A15 Cr3Si, As_Si center, site fraction 1/8
functional: r²SCAN+rVV10
density of states within about 0.4 eV of the Fermi energy: 0.657 states/eV per atom

tantalum niobium phosphide (TaNbP2) in Cm, V_P[0] center (site 2 of 6), 36 atoms per supercell
functional: DFT (PBEsol)
density of states within about 0.4 eV of the Fermi energy: 0.310 states/eV per atom

AlB2-type YB2 in P6/mmm
functional: r2SCAN meta-GGA
density of states within about 0.4 eV of the Fermi energy: 0.292 states/eV per atom

WTe2 in Pmn21
functional: rev-vdW-DF2
density of states within about 0.4 eV of the Fermi energy: 0.289 states/eV per atom

bismuth antimonide (BiSb3) in Fm-3m
functional: r²SCAN+SOC
remark: doubtful
density of states within about 0.4 eV of the Fermi energy: 0.594 states/eV per atom

NiAg3In8 intermetallic in P422
functional: DFT (PBEsol)
density of states within about 0.4 eV of the Fermi energy: 0.417 states/eV per atom

Ga6N3AsP2 in P31m
functional: DFT (PBE)
density of states within about 0.4 eV of the Fermi energy: 0.097 states/eV per atom

NbW2GeSi5 in Cm
functional: rev-vdW-DF2
density of states within about 0.4 eV of the Fermi energy: 0.246 states/eV per atom

NbWMo in P3m1, Ag substituting for Mo, 16.7% Ag
functional: DFT (PBEsol)
density of states within about 0.4 eV of the Fermi energy: 0.662 states/eV per atom

L21 AlMn2V, Ga_Al center, doped with 12.5% gallium
functional: DFT (PBEsol)
remark: doubtful
density of states within about 0.4 eV of the Fermi energy: 0.692 states/eV per atom
net magnetic moment of the simulation cell (spin only): 15.83 Bohr magnetons
max. atomic spin moment ms: 1.321 Bohr magnetons

tantalum niobium silicide (Ta2NbSi6) in C222, vanadium replacing niobium, site fraction 1/4
functional: r2SCAN meta-GGA
density of states within about 0.4 eV of the Fermi energy: 0.300 states/eV per atom

niobium tungsten molybdenum sulfide (NbW2MoS8) in Pmm2, As_S center (next to 2 Mo and 1 W), site fraction 1/32
functional: r²SCAN+D3(BJ)
remark: doubtful
density of states within about 0.4 eV of the Fermi energy: 0.280 states/eV per atom

NiAl2 intermetallic in P-3m1, Cd_Al center, doped with 12.5% cadmium
functional: WC
density of states within about 0.4 eV of the Fermi energy: 0.449 states/eV per atom

Co2NiSi6 in P-3m1
functional: DFT-LDA
density of states within about 0.4 eV of the Fermi energy: 0.222 states/eV per atom

FePd intermetallic in R-3m
functional: DFT (PBE)
density of states within about 0.4 eV of the Fermi energy: 0.968 states/eV per atom
DOS spin polarization near EF: -64.69 %
max. atomic spin moment ms: 2.956 Bohr magnetons
experiment: FePd (CuAuI type, P4/mmm): ordered moment = 2.85 μB (for Fe)

TaZrCN in R3m, V_N[0] center, 28 atoms per supercell
functional: vdW-DF2
density of states within about 0.4 eV of the Fermi energy: 0.342 states/eV per atom

Ta3CN2 in Cm
functional: r²SCAN+SOC
density of states within about 0.4 eV of the Fermi energy: 0.212 states/eV per atom

thorium titanium boride (ThTiB4) in Cmmm
functional: r2SCAN meta-GGA
density of states within about 0.4 eV of the Fermi energy: 0.297 states/eV per atom

β-brass (CuZn) in Pm-3m
functional: PW91
density of states within about 0.4 eV of the Fermi energy: 0.239 states/eV per atom

GaAl5N3As3 in P3m1, neutral N interstitial, 48-atom cell
functional: r2SCAN meta-GGA
density of states within about 0.4 eV of the Fermi energy: 0.133 states/eV per atom

Ta2NbN3 in P-6, O substituting for N, 1 in 18
functional: r2SCAN meta-GGA
density of states within about 0.4 eV of the Fermi energy: 0.153 states/eV per atom

niobium tungsten selenide (NbWSe4) in P-6m2, Bi_Se center (next to 3 Nb), doped with 6.25% bismuth
functional: DFT-LDA
density of states within about 0.4 eV of the Fermi energy: 0.357 states/eV per atom

ScCd3 intermetallic in P63/mmc
functional: DFT (PBEsol)
density of states within about 0.4 eV of the Fermi energy: 0.571 states/eV per atom

HfTiGe2Si2 in F222
functional: DFT (PBEsol)
density of states within about 0.4 eV of the Fermi energy: 0.344 states/eV per atom